Computed values

amorphous Si₃N₄ surface with 4.3 F atoms and 4.3 NH groups per nm², reaction Mo(CO)6 → Mo(CO)5* + CO, supercell area 1.16 nm², p_gas = 10 Pa; transition-state theory on optB88-vdW//r²SCAN+rVV10 (remark: r2SCAN+rVV10 missed its lab check on sticking probabilities; its edge-sharing tetrahedra may be unusually reactive; one patch of a glass that a learned potential made; the slab has a lower form); Arrhenius activation energy for reaction from the adsorbed state (250 °C) 1.33 eV; log10 of the first-order rate constant for reaction of the adsorbed species, in s⁻¹, at 250 °C 0.3; common logarithm of the rate coefficient for the reverse process (per second) at 250 °C 5.9; log10 of the reactive sticking coefficient at 250 °C -10.6
near-interface dangling-bond defect on a Si atom bonded to three other Si atoms, in Hf₀.₅Zr₀.₅O₂/SiO₂ on (001) silicon, in the silicon layer, 0.7 Å away from interface 4 with SiO₂, bottom (001) face; r2SCAN (remark: one site in one model; the same calculation in HSE06 failed its lab check); trap energy ET − EV for the 0/-1 transition, referenced to the Si valence band 0.53 eV
boron nitride in F-43m, Znᵢ defect; r2SCAN (remark: the spin is unsure; a lower state may be missing; the guest may have taken a host atom's site); unpaired electron number in the q = 0 state 0.0; unpaired electron number in the q = -1 state 1; unpaired electron number in the q = -2 state 0.0; m_loc(Zn), q = -1, PAW-sphere projection 0.00 Bohr magnetons
the gas-phase dissociative ionization e⁻ + HfCp2Cl2 → HfCpCl2⁺ + Cp + 2 e⁻; ωB97M-V//ωB97X-D3(BJ) (remark: not checked against measurements); 0 K thermochemical limit for the reaction 10.73 eV
amorphous In-Ga-Zn oxide (In:Ga:Zn = 2:1:1), O atom (bonded to 2 In and 1 Ga at 1.86 to 2.16 Å), defect-free, quenched sample 1; HSE06 on r²SCAN geometries (remark: such values missed their lab check; a learned potential made the glass); ¹⁷O quadrupolar coupling constant C_Q 5.36 MHz
reaction Ru(tmm)(CO)3(g) → Ru(s) + 2 C2H2(g) + 3 CO(g) + H2(g), tmm: trimethylenemethane; CCSD(T) with measured sublimation enthalpies; reaction enthalpy at 298 K 5.39 eV
In-Ga-Zn oxide (amorphous, 4:2:3 metal atomic ratio), O atom (bonded to 4 In; 3.74 Å from the defect) at an O vacancy holding one H (charge -1; as H on metal; the missing O was bonded to 1 In, 1 Ga and 2 Zn; nearest metals In at 1.4 Å, In at 2.1 Å, In at 2.1 Å, Zn at 3.0 Å and Ga at 3.4 Å); r2SCAN (remark: such values missed their lab check; a learned potential made the glass; metals trap two of the electrons, and in HSE06 such forms are almost never as stable as charge +1); ¹⁷O quadrupolar coupling constant C_Q -1.78 MHz; quadrupolar asymmetry parameter ηQ 0.85
Si2N2O in Cmc21, Fe on Si's site, in its lowest form at each charge; HSE06 (remark: the supercell may bias an open shell's anisotropy; not checked against measurements); lowest eigenvalue of the elastic dipole tensor in charge state 0 (positive for lattice expansion) 0.3 eV; intermediate eigenvalue of the elastic dipole tensor in charge state 0 (positive for lattice expansion) 5.7 eV; largest principal value of the elastic dipole tensor in charge state 0 (positive for lattice expansion) 7.5 eV
an isolated pair of neutral B and Cr atoms, lowest electronic state found, positive if the Cr end is positive; scalar-relativistic r²SCAN; permanent dipole moment (PDM) at R = 1.4 Å 4.75 D; permanent dipole moment (PDM) at R = 1.5 Å 4.94 D; permanent dipole moment (PDM) at R = 1.6 Å 1.89 D
C54-titanium disilicide, V_Si-mediated As_Si diffusion, path: the lowest for long-range travel along one line; PBEsol (remark: a rival form or path lies close; not checked against measurements); ΔP_min, lowest principal value of the transition-state elastic dipole tensor less the orientational average of the ground-state one (P > 0 for expansion) 1.5 eV; intermediate principal component of the activation elastic dipole, saddle point minus orientation-averaged ground state (positive if it expands the crystal) 3.9 eV; ΔP_max, largest principal elastic dipole of the transition state after subtracting the orientation-averaged ground-state dipole (positive for dilatation of the crystal) 4.8 eV
bare platinum(111), bis(ethylbenzene)molybdenum adsorbed, slab cell with a surface area of 1.07 nm²; r²SCAN+rVV10 (remark: a structure isn't fully relaxed; crowded by its periodic images; its electronic state is in doubt; the adsorbed molecule has a nearly broken bond); energy change on adsorption of the intact molecule (negative if bound) -3.74 eV
Ru vacancy on Ru/Si-terminated Pnma Ru2Si(100), unreconstructed surface, lowest-energy termination; RPBE (remark: not checked against measurements; a lower form of the defect may exist; may depend on the cell's size; may include the magnetism of the slab's underside; uses lower magnetic states in which it wasn't relaxed; this ideal face wouldn't be stable in equilibrium); E_f^eff at 300 °C (relative to stoichiometric bulk) -0.47 eV
monoclinic HfO2 in P21/c, Fe on Hf's site, charge -1, 5 unpaired electrons, no free-carrier scattering, 1e20 defects/cm³, averaged over directions; HSE06 (partly with r²SCAN force constants) + T-matrix and Boltzmann transport (remark: the same calculation in r2SCAN missed its lab check on dopants that give free carriers; the defect's scattering is probably a little low; leaves out scattering by the defect's spin or reorientation; the host's anharmonic force constants fit less well than usual); κph at T = 200 K 17.3 W m-1 K-1; κph at T = 400 K 8.66 W m-1 K-1; κph at T = 600 K 5.98 W m-1 K-1
gaseous BFI, name: fluoroiodoboron; r²SCAN-D4//ωB97X-D3(BJ) (remark: not checked against measurements); ionization energy without geometry relaxation 8.87 eV; EA_v 0.77 eV; EA_adiab 1.70 eV; VDE of the anion 2.94 eV
gas-phase dissociative electron attachment e⁻ + Al(MeCp)Me → AlMe + MeCp⁻; B2GP-PLYP-D3(BJ)//ωB97X-D3(BJ) (remark: not checked against measurements); 0 K thermochemical limit for the reaction 0.30 eV
clean RuAl(110) surface, surface Al atom (bonded to 6 Ru and 2 Al, and to F of the adsorbate; 0.1 Å above the adsorbate-free surface's top heavy atom) beside reacted SF6 (split into F3S (on Ru), 2 × F (on Al and Ru) and F (on Al)), coverage = 1.00/nm2; r²SCAN+rVV10 (remark: other products may be lower); minimum bond distance r_min(Al–Ru) 2.52 Å; distance from Al to its farthest bonded Ru neighbor 2.66 Å; shortest Al–Al bond length 2.91 Å; max. Al-Al bond distance 3.00 Å; d(Al–F_ads) 1.89 Å
α-cristobalite SiO2(101) with 4.9 single silanols per nm², C atom (in C2H5Zn; bonded to 2 H, C and Zn) of the adsorbed product of the step O-SiMe3* + ZnEt2 → O-ZnEt* + SiMe3Et (earlier: SiMe3(NMe2) binds at O-H and loses NMe2 as HNMe2), coverage 0.61 per nm²; PBEsol ΔSCF on r²SCAN+rVV10 geometries (remark: not checked against measurements; the product may have lower forms); core-level C 1s binding-energy shift (relative to C bonded to 2 H, C and Zn in gaseous ZnEt2) 0.24 eV
MeSH adsorbed on bare Mo(110), coverage 0.89 per nm², reacted: split into CH3S (on Mo) and H (on Mo), 1 S-H bond opened; rev-vdW-DF2 (remark: the same calculation in r2SCAN+rVV10 missed its lab check; other products may be lower); reactive adsorption energy from the gas (negative if exothermic) -3.24 eV
arsenic–iridium neutral-atom pair in isolation, best candidate found for the electronic ground state; scalar-relativistic r²SCAN; energy of the next electron configuration found above the lowest at 0.6 Å separation 0.98 eV; energy of the next electron configuration found above the lowest at 0.7 Å separation 0.95 eV; energy of the next electron configuration found above the lowest at 0.8 Å separation 0.91 eV; energy of the next electron configuration found above the lowest at 0.9 Å separation 0.87 eV; energy of the next electron configuration found above the lowest at 1 Å separation 0.82 eV; energy of the next electron configuration found above the lowest at 1.1 Å separation 0.61 eV
HfO2/nitrided SiO2 on Si(001), Si dangling bond (backed by three Si) (charge +1; 0.8 Å into the Si from the Si/SiO2 interface at the channel's lower face; nearest its centre are Si at 0.0 Å, Si at 2.3 Å and Si at 2.3 Å) in a stack; PBEsol on HSE06 geometries (remark: atoms' shifts narrowly missed their lab check; one small model of the interface); defect-induced chemical shift of the oxygen 1s binding energy (initial state, one atom, higher-valued of 2 environments at 3.5 Å from the defect centre) 0.25 eV; initial-state ΔBE(Si 2p) due to the defect (avg. of 2 atoms, 3.6 Å from defect center) 0.21 eV; defect-induced initial-state O 1s core-level shift for one atom 3.7 Å from the defect center 0.02 eV; defect-induced initial-state O 1s core-level shift for one atom 3.8 Å from the defect center 0.08 eV; defect-induced initial-state Si 2p core-level shift for one atom 3.8 Å from the defect center 0.18 eV; defect-induced initial-state Si 2p core-level shift for one atom 3.9 Å from the defect center 0.02 eV
the gas-phase ion-pair formation e⁻ + SnH(OMe) → SnH⁺ + OCH3⁻ + e⁻; CCSD(T)//ωB97X-D3(BJ) (remark: not checked against measurements); 0 K thermochemical limit for the reaction 9.10 eV
flake-C13 adsorbed on Ir(111), flake-C13: three fused rings of six bare carbon atoms, around one that they share; rev-vdW-DF2; nearest-neighbour C_ads–Ir_surf distance 1.99 Å; d_max(C-C) within the adsorbate 1.50 Å
the reaction SiH3Br* → SiH2Br* + H* on Si-terminated Mo5Si3(110); RPBE//rev-vdW-DF2 (remark: not checked against measurements); energy change of the surface reaction, each species adsorbed on its own -0.74 eV
the first intermediate in the aqueous cleavage of the Ti-O bond of Ti(OH)3-OTi(OH)3 (a cluster model of TiO2) by two HF, 3 further explicit waters, etchant at 1 mol/L, its parts already together, a path on which the metal first binds the new group; at this point: with the bond whole and a new group other than water on the metal; ωB97M-V/SMD//B3LYP-D4; WBI(Ti–O_leaving) 0.87; IAO net charge q(Ti) of the central atom 1.51 e; IAO charge on the leaving O -0.74 e; WBI of the newly formed Ti–F bond 0.17